Calculated properties

crystal, symmetry, system, method, remark, vacuum work function [eV]
BaIrO5(010) surface, P-1, 11.6 Å film, r²SCAN, -, 5.13
alpha-Po(311) surface, -, 5.0 Å film, r²SCAN, -, 4.87
Mg3Y3IrPt2(10-10) surface, P-62m, 12.6 Å film, HSE, -, 3.03
WRh3(10-11) surface, P6_3/mmc, 6.4 Å film, GGA-PBEsol, -, 4.71
ZrAgAl, -, "(100) thin film, about 11 Å thick, with Zn for the outermost Ag", GGA-PBEsol, -, 3.73
Pt2Pd2Sn, -, "(100) thin film, about 9 Å thick ({100} on the underlying tetragonal axes), with Co for the outermost Pd", HSE, doubtful, 4.36
AuAg2In, I-4m2, "(100) surface, 8.3 Å film", WC, doubtful, 4.23
Hf4NbZn5(101) surface, P4/mmm, 13.0 Å film, r²SCAN, -, 4.03
WRu3(100) surface, I4/mmm, 3.8 Å film, HSE12, -, 4.39
LuFe4Ge2(100) surface, P4_2/mnm, 3.5 Å film, r²SCAN, doubtful, 4.36
Mn2IrN, P-6m2, "(11-20) surface, 4.0 Å film", HSEsol, doubtful: this k-mesh is coarse for a metal, 4.12
Zr3Co2PdAl3(10-10) surface, P-62m, 18.0 Å film, LDA, -, 4.00
Hf5Fe4Zn(110) surface, P4/mmm, 4.4 Å film, GGA-PBEsol, -, 4.05
RuRh5Al6(001) surface, Immm, 12.6 Å film, r²SCAN, -, 4.79
Sc5Co4Cu(101) surface, P4/mmm, 12.0 Å film, LDA, -, 3.68
ThCd2(10-11) surface, P6/mmm, 10.6 Å film, HSE, -, 3.68
Cu3Sn, -, "(001) thin film, about 10 Å thick, with In for the outermost Sn", r²SCAN, -, 4.35
Ti3Pd2, P4/mmm, "(110) surface, 8.0 Å film", r²SCAN, doubtful, 4.03
FePt, C2/m, "(100) surface, 4.3 Å film", vdW-DF2, -, 5.08
CoPTe(100) surface, Pmn2_1, 3.6 Å film, GGA-PBEsol, -, 4.58
LuRhSn, P-62m, "(10-10) surface, 6.5 Å film", GGA-PBEsol, -, 3.74
FePtPdNi(100) surface, I-4m2, 7.6 Å film, GGA-PBEsol, -, 4.99
Ag2AlTe3(010) surface, Cc, 6.6 Å film, HSE, -, 5.94
YbCuAs2(100) surface, P4/nmm, 5.8 Å film, HSEsol, -, 4.73